Computed values

## cubic diamond (C), substitutional Zn atom (Zn_{C}), charge +1, spin 3/2, about Td symmetry, nucleus: C with 4 C at 1.54 to 1.55 Å, 2.54 Å from the atom with the most spin, mean of 12 alike
DD-PBE0 on HSE06 geometries results
¹³C isotropic hyperfine parameter a_iso: 1.69 MHz
¹³C anisotropic hyperfine parameter b (A∥ = a + 2b): -0.35 MHz
local spin population from Voronoi analysis: 0.011 electrons

## amorphous SiO2 with 4.1 OH/nm², band of the antisymmetric C-H stretch of CH2 bonded to two C (mixed with the antisymmetric C-H stretch of CH2 bonded to C and Si; one mode per cell) at the reacting site before the step O-H* + O-Si(nPr)Cl2* → (O)2Si(nPr)Cl* + HCl (earlier: Si(nPr)Cl3 binds at O-H and loses Cl as HCl), 1.5 nm² supercell
rev-vdW-DF2 results
remark: not checked against measurements; one small patch, and a learned potential made the glass
surface-normal component of the infrared intensity per cell: 3.6 km/mol

## aqueous cleavage of the Si-Si bond of SiH2(NH2)-SiH3 (a cluster model of silicon-rich nitride) by water, 3 additional explicit water molecules, pure water, associative mechanism
ωB97M-V/C-PCM//B3LYP-D4 results
remark: this method missed its lab check; in ωB97M-V/SMD it lies below a neighboring minimum, so is no barrier from that side
Gibbs free energy change at 25 °C from the isolated reactants to the third transition state (transfer of hydrogen): 54.1 kJ mol⁻¹

## silicon oxycarbide (amorphous, 9 at% C, 0 at% H, model formula Si42C10O64), reaction Si-C + HBr → Si-Br + H-C of one molecule with one Si-C bond, one low-product-energy Si–C bond of 1.97 Å, attacked Si with 3 O and 1 C neighbours, leaving C with 4 Si neighbours, bond angles of 100°, 110° and 111° to it at the leaving C
rev-vdW-DF2 on r2SCAN+rVV10 geometries results
remark: the same calculation in r2SCAN+rVV10 missed its lab check on reaction energies; the glass is a bond-switching model
ΔrE relative to the infinitely separated molecule and glass, negative if exoergic: -2.11 eV

## cubic aluminum phosphide AlP (F-43m), under [110] uniaxial tensile stress
r²SCAN results
volumetric strain at a tensile strain of 15%: 5.5 %
volumetric strain at a tensile strain of 17.5%: 6.0 %
volumetric strain at a tensile strain of 20%: 6.3 %
volumetric strain at a tensile strain of 22.5%: 6.4 %
volumetric strain at a tensile strain of 25%: 6.2 %
volumetric strain at a tensile strain of 27.5%: 5.0 %

## amorphous Si3N4 with 4.3 F and 4.3 NH per nm², C atom (in CO; bonded to O, and to N and Si of the surface) of reacted CO (inserted into a surface Si-N bond), coverage 0.86 per nm²
HSE06 ΔSCF on r2SCAN+rVV10 geometries results
remark: its lab check passed, but had no case like this; one small patch, and a learned potential made the glass; the surface is metastable, as it has a lower form; other products may be lower; less sure, as electrons probably drifted into a level that the hole pulls down
C 1s binding energy (referenced to the vacuum level of the adsorbate-free surface, calibrated to one measured line): 292.07 eV

## the reaction RuCl3* → RuCl2* + Cl* on Al/Ru-terminated RuAl(110)
rev-vdW-DF2 results
TS Ru···Cl distance (bond cleavage): 3.06 Å
transition-state imaginary-mode wavenumber with immobile slab atoms, sign dropped: 71 1/cm
Bader charge on the adsorbate in the transition state (net): -1.82 e
ZPE correction to Ea,fwd: -0.01 eV

## interstitial O near the interface of Al2O3 on cation-terminated In0.5Ga0.5As(001), 0.7 Å into the In0.5Ga0.5As from interface 2, the lower cation-terminated (001) face of In0.5Ga0.5As against Al2O3, bonded to 1 Al + 1 Ga + 1 In at charge 0, bonded to 1 Al + 1 Ga at charge -2, Fermi level at the VBM of In0.5Ga0.5As, against O2 molecules
HISS results
remark: one site in one model; the defect moves or rebonds away from this site; not checked against measurements
defect formation energy in charge state 0: -1.50 eV
defect formation energy in charge state -1: 0.00 eV

## 4H-SiC (P63mc), Cl on C's site next to Si on C's site, 4H polytype, charge +2, spin 1/2, on the hexagonal site of C and the quasi-cubic site of C, about Cs symmetry, nucleus: C with 4 Si at 1.87 to 1.90 Å, 4.37 Å from the atom with the most spin, mean of 2 alike
r2SCAN on HSE06 geometries results
local spin population from Voronoi analysis: 0.013 electrons

## bare (100) face of Si0.5Ge0.5 reconstructed into a p(2×2) pattern of tilted dimers, one impact of a neutral 15 eV Ar atom, incident along the normal, aimed at a point 0.1 Å from the highest atom, which is Ge, on a line that passes 0.09 Å from Ge at the top and 1.84 Å from Ge 1.7 Å below the top, slab at 0 K
r2SCAN+rVV10 on r2SCAN geometries results
remark: not checked against measurements; the slab is thin for this impact; not converged with the k-mesh; one trajectory, not a mean
ΔE from the pre-impact slab and free projectile to the relaxed slab and everything that left it, at rest: 3.85 eV

## a-InGaZnO (In:Ga:Zn = 5:1:6), O atom (bonded to 2 In and 2 Zn at 1.93 to 2.24 Å), pristine, quenched model 5
r²SCAN results
remark: such values missed their lab check; a learned potential made the glass
C_Q(¹⁷O): 4.23 MHz
quadrupole asymmetry parameter η: 0.20

## monoclinic HfO2 (P21/c), interstitial Ni, net spin 1 μB at charge +3 and 0 μB at charge +2
r²SCAN results
remark: the host also self-traps holes; such energies were too low in their lab check
vertical photoionization energy for hole emission from charge state +3: 0.99 eV

## hexagonal Ge3N4 (P6_3/m), β-Si3N4 prototype, stretched along [0001] with all other strains free to relax
r²SCAN results
transverse strain along [2-1-10] at 15% tensile strain: -3.2 %
transverse strain along [2-1-10] at 17.5% tensile strain: -3.8 %
transverse strain along [2-1-10] at 20% tensile strain: -4.7 %
transverse strain along [2-1-10] at 22.5% tensile strain: -5.6 %
transverse strain along [2-1-10] at 25% tensile strain: -6.6 %

## an antiparallel bilayer of WGe2N4 in AbBcBbA BaAcAaB stacking, sites lettered from the bottom, anions in capitals
rev-vdW-DF2 results
remark: not checked against measurements
theoretical electronic band gap: 1.2 eV

## orthorhombic titanium silicide TiSi2 (Cmcm), vacancy-mediated migration of Ge, Si-site substitution plus Si vacancy, a < c < b cell convention, element-rich limits at the elemental phases or spontaneous vacancy onset, ignoring other compounds
RPBE on r2SCAN geometries results
remark: the same calculation in r2SCAN missed its lab check; diffusion in real samples may be far faster
Ea for diffusion, equilibrium cv, Ti-rich: 0.70 eV
Ea for diffusion, equilibrium cv, Si-rich: 1.39 eV

## hydroxylated (0001) surface of wurtzite-type ZnO, bearing 5.6 bridging OH groups per square nanometre, reaction OH* + EtOH → OEt* + H2O (surface group's replacement), surface cell area 1.08 nm²
HSE06-D3(BJ)//r2SCAN+rVV10 results
remark: not checked against measurements; the polar slab has an unscreened field
energy change from the separated reactants to the separated products, at the energetically preferred site found: -0.23 eV